First-principles data

ωB97M-V/SMD//B3LYP-D4 gives the aqueous-phase oxidation of Si(SiH<sub>3</sub>)F<sub>2</sub>-SiH<sub>3</sub> (a model cluster for silicon) by HO<sub>2</sub>⁻ at the Si-Si bond (stepwise oxidation mechanism, 3 additional explicit waters, etchant concentration 1 mol/L) (remark: this method missed its lab check; no saddle was found, so a constrained structure stands in for it) an electronic energy of transition state 1 (silicon–oxygen bond formation) referenced to the infinitely separated reactants of -35.0 kJ/mol.
ωB97M-V/SMD//B3LYP-D4 predicts that the aqueous cleavage of the Si-Br bond of SiH2(SiH3)-Br (a cluster model of silicon after a halogen's etch) by water (3 further explicit waters, in pure water, associative path) (remark: this method missed its lab check; no saddle was found, so a constrained structure stands in for it) has an electronic energy of transition state 1 (silicon–oxygen bond formation) referenced to the infinitely separated reactants of -17.1 kJ/mol.
ωB97M-V/SMD//B3LYP-D4 predicts that Ti–N bond cleavage in Ti(OH)<sub>3</sub>-NHTi(OH)<sub>3</sub> (a cluster model of an oxidized titanium nitride surface) by HBr in aqueous solution (3 additional explicit water molecules, 1 M preassociated etchant, incoming ligand binds to the metal first) (remark: this method missed its lab check; the vibrations don't confirm a saddle; includes the metal's uptake of water; the metal may hold too few waters; forms with a further bridge, which can be much lower, were left out) has an electronic energy of transition state 1 (titanium–bromine bond formation) referenced to the infinitely separated reactants of -96.0 kJ/mol.
ωB97M-V/SMD//B3LYP-D4 predicts that the aqueous oxidation of the Ga-As bond of Ga(OH)2(H2O)-AsH2 (a cluster model of GaAs) by H2O2 (1 further explicit water, etchant at 1 mol/L, multistep oxidation) (remark: this method missed its lab check; probably too high, as this functional overestimates saddles with a long O-O bond; includes the metal's uptake of water; the metal may hold too few waters) has an electronic energy of the first transition state relative to the separated reactants (As-O forms, O-O breaks and 2 H transfers) of 67.0 kJ/mol.
ωB97M-V/SMD//B3LYP-D4 predicts that Si–Cl bond cleavage by F⁻ in Si(SiH<sub>3</sub>)<sub>3</sub>–Cl (a cluster model of halogen-etched silicon) in aqueous solution (1 M etchant, 4 more waters treated explicitly, associative channel) (remark: this method missed its lab check; no saddle was found, so a constrained structure stands in for it) has an electronic energy of transition state 1 (silicon–fluorine bond formation) referenced to the infinitely separated reactants of -31.9 kJ/mol and a relative electronic energy of TS2 (Si-Cl scission, separated reactants as zero) of -43.3 kJ/mol.
ωB97M-V/SMD//B3LYP-D4 predicts that Si–N bond cleavage in Si(NHSiH<sub>3</sub>)<sub>2</sub>(NH<sub>2</sub>)-NH<sub>2</sub> (silicon nitride cluster model) via acid hydrolysis with aqueous H<sub>3</sub>O⁺ (1 M etchant, 3 more waters treated explicitly, associative channel) (remark: this method missed its lab check; the vibrations don't confirm a saddle) has an electronic energy of transition state 1 (silicon–oxygen bond formation) referenced to the infinitely separated reactants of -72.6 kJ/mol.
ωB97M-V/SMD//B3LYP-D4 gives the aqueous cleavage of the Si-H bond of SiH(SiH3)2-H (a cluster model of silicon) by NH3 (3 further explicit waters, etchant at 1 mol/L, direct path with no adduct) (remark: this method missed its lab check; no saddle was found, so a constrained structure stands in for it) an electronic energy of the first transition state relative to the separated reactants (Si-N forms and Si-H breaks) of 106.2 kJ/mol.
ωB97M-V/SMD//B3LYP-D4 predicts that the aqueous scission of the titanium–oxygen bond in Ti(OH)<sub>2</sub>F-OTi(OH)<sub>3</sub> (a molecular model for TiO<sub>2</sub>) by HF in the presence of H<sub>3</sub>O⁺ (3 additional explicit water molecules, 1 M preassociated etchant, incoming ligand binds to the metal first) (remark: this method missed its lab check; the vibrations don't confirm a saddle; includes the metal's uptake of water; the metal may hold too few waters; forms with a further bridge, which can be much lower, were left out) has an electronic energy of TS1 (Ti–F bond formation and 2 H transfers) relative to the separated reactants of -47.1 kJ/mol.
ωB97M-V/SMD//B3LYP-D4 gives aqueous Ge–H oxidation of Ge, modeled by the cluster Ge(GeH<sub>3</sub>)F<sub>2</sub>-H, with HO<sub>2</sub>⁻ as the oxidizing agent (stepwise oxidation mechanism, 3 additional explicit waters, etchant concentration 1 mol/L) (remark: this method missed its lab check; no saddle was found, so a constrained structure stands in for it) an electronic energy of transition state 1 (germanium–oxygen bond formation) referenced to the infinitely separated reactants of -27.1 kJ/mol.
ωB97M-V/SMD//B3LYP-D4 predicts that H<sub>3</sub>O⁺-mediated Si–N bond hydrolysis in Si(OH)<sub>3</sub>–NHSi(CH<sub>3</sub>)<sub>3</sub> (SiCN cluster model) in aqueous solution (1 M etchant, 3 more waters treated explicitly, associative channel) (remark: this method missed its lab check; the vibrations don't confirm a saddle) has an electronic energy of transition state 1 (silicon–oxygen bond formation) referenced to the infinitely separated reactants of -56.3 kJ/mol.
ωB97M-V/SMD//B3LYP-D4 predicts that the aqueous oxidation of the Ge-Sn bond of GeF3-SnH3 (a cluster model of GeSn) by peracetic acid (3 further explicit waters, etchant at 1 mol/L, multistep oxidation) (remark: this method missed its lab check; no saddle was found, so a constrained structure stands in for it) has an electronic energy of transition state 1 (tin–oxygen bond formation) referenced to the infinitely separated reactants of -8.5 kJ/mol.
ωB97M-V/SMD//B3LYP-D4 predicts that NH<sub>3</sub>-mediated Si–N bond cleavage in the Si(NH<sub>2</sub>)<sub>2</sub>F-NHSiH<sub>3</sub> cluster model of SiN_x in water (1 M etchant, 3 more waters treated explicitly, associative channel) (remark: this method missed its lab check; the vibrations don't confirm a saddle) has an electronic energy of TS1 (Si–O bond formation and H transfer) relative to the separated reactants of -13.7 kJ/mol.
ωB97M-V/SMD//B3LYP-D4 gives the aqueous cleavage of the Si-N bond of Si(SiH3)(NH2)2-NHSiH3 (a cluster model of silicon-rich nitride) by H3PO4 (1 M etchant, 3 more waters treated explicitly, associative channel) (remark: this method missed its lab check; no saddle was found, so a constrained structure stands in for it) an electronic energy of TS1 (Si–O bond formation and H transfer) relative to the separated reactants of -45.8 kJ/mol and an electronic energy of the fourth saddle point (Si–N dissociation step) relative to the separated-reactant asymptote of -95.8 kJ/mol.
ωB97M-V/SMD//B3LYP-D4 predicts that the aqueous cleavage of the Ge-O bond of GeH2(GeH3)-OH (a cluster model of germanium) by F⁻ (1 M etchant, 3 more waters treated explicitly, associative channel) (remark: this method missed its lab check; no saddle was found, so a constrained structure stands in for it) has an electronic energy of transition state 1 (germanium–fluorine bond formation) referenced to the infinitely separated reactants of 2.1 kJ/mol and a relative electronic energy of TS2 (Ge-O scission, separated reactants as zero) of 30.6 kJ/mol.
ωB97M-V/SMD//B3LYP-D4 predicts that the aqueous HO<sub>2</sub>⁻ etch step that breaks the Ge-Si bond of the SiGe model cluster Ge(SiH<sub>3</sub>)(OH)<sub>2</sub>-SiH<sub>3</sub> but not the etchant's O-O bond (1 M etchant, 3 more waters treated explicitly, associative channel) (remark: this method missed its lab check; no saddle was found, so a constrained structure stands in for it) has an electronic energy of transition state 1 (germanium–oxygen bond formation) referenced to the infinitely separated reactants of -33.3 kJ/mol.
ωB97M-V/SMD//B3LYP-D4 gives Si–O bond cleavage in Si(OSiH<sub>3</sub>)<sub>2</sub>F-OSiH<sub>3</sub> (a cluster model of SiO<sub>2</sub>) by OH⁻ in aqueous solution (1 M etchant, 3 more waters treated explicitly, associative channel) (remark: this method missed its lab check; no saddle was found, so a constrained structure stands in for it) an electronic energy of transition state 1 (silicon–oxygen bond formation) referenced to the infinitely separated reactants of -26.1 kJ/mol.
ωB97M-V/SMD//B3LYP-D4 gives the aqueous cleavage of the In-Sb bond of In(OH)2(H2O)-SbH2 (a cluster model of InSb) by OH⁻ (3 further explicit waters, etchant at 1 mol/L, hydrolysis) (remark: this method missed its lab check; no saddle was found, so a constrained structure stands in for it; includes the metal's uptake of water; the metal may hold too few waters) an electronic energy of the first transition state relative to the separated reactants (In-O forms and In-Sb breaks) of -5.8 kJ/mol.
ωB97M-V/SMD//B3LYP-D4 predicts that Ge–O bond cleavage in GeH<sub>2</sub>(SiH<sub>3</sub>)-OH (a cluster model of SiGe) by HF<sub>2</sub>⁻ in aqueous solution (1 M etchant, 3 more waters treated explicitly, associative channel) (remark: this method missed its lab check; no saddle was found, so a constrained structure stands in for it) has an electronic energy of transition state 1 (germanium–fluorine bond formation) referenced to the infinitely separated reactants of -3.9 kJ/mol and an electronic energy of the third saddle point (Ge-O breaking) relative to the separated-reactant limit of -30.0 kJ/mol.
ωB97M-V/SMD//B3LYP-D4 gives the aqueous reaction in which water, with the aid of HF, breaks the Si-Br bond on post-halogen-etch silicon (modeled as the cluster Si(SiH<sub>3</sub>)<sub>3</sub>-Br) (1 M etchant, 3 more waters treated explicitly, associative channel) (remark: this method missed its lab check; no saddle was found, so a constrained structure stands in for it) an electronic energy of transition state 1 (silicon–oxygen bond formation) referenced to the infinitely separated reactants of -13.7 kJ/mol.
ωB97M-V/SMD//B3LYP-D4 predicts that Ge–H bond oxidation in GeF<sub>3</sub>-H by aqueous peracetic acid (PAA) (stepwise oxidation mechanism, 3 additional explicit waters, etchant concentration 1 mol/L) (remark: this method missed its lab check; no saddle was found, so a constrained structure stands in for it) has an electronic energy of TS1 (Ge–O bond formation and H transfer) relative to the separated reactants of -15.5 kJ/mol.
ωB97M-V/SMD//B3LYP-D4 gives the oxidation of the Si–H bond in SiH<sub>2</sub>F-H by H<sub>2</sub>O<sub>2</sub> in aqueous solution (stepwise oxidation mechanism, 3 additional explicit waters, etchant concentration 1 mol/L) (remark: this method missed its lab check; no saddle was found, so a constrained structure stands in for it) an electronic energy of transition state 1 (silicon–oxygen bond formation) referenced to the infinitely separated reactants of -19.7 kJ/mol.
ωB97M-V/SMD//B3LYP-D4 predicts that the aqueous cleavage of the B-O bond of BF2-OSi(OH)3 (a cluster model of borosilicate glass) by water (3 further explicit waters, in pure water, associative path) (remark: this method missed its lab check; no saddle was found, so a constrained structure stands in for it) has an electronic energy of transition state 1 (boron–oxygen bond formation) referenced to the infinitely separated reactants of -45.6 kJ/mol.
ωB97M-V/SMD//B3LYP-D4 gives neutral Ge–Si bond hydrolysis in Ge(SiH<sub>3</sub>)<sub>2</sub>F–SiH<sub>3</sub> (SiGe cluster model) in water (neat H₂O, associative path, 3 added explicit H₂O) (remark: this method missed its lab check; no saddle was found, so a constrained structure stands in for it) an electronic energy of transition state 1 (germanium–oxygen bond formation) referenced to the infinitely separated reactants of -13.5 kJ/mol.
ωB97M-V/SMD//B3LYP-D4 gives H<sub>2</sub>SO<sub>4</sub>-mediated Si–N bond cleavage in the SiF<sub>3</sub>-N(SiH<sub>3</sub>)<sub>2</sub> cluster model of SiN_x in water (explicit solvation by 3 extra waters, 1 molar etchant in preassociated form, associative channel) (remark: this method missed its lab check; no saddle was found, so a constrained structure stands in for it) an electronic energy of transition state 1 (silicon–oxygen bond formation) referenced to the infinitely separated reactants of -6.8 kJ/mol.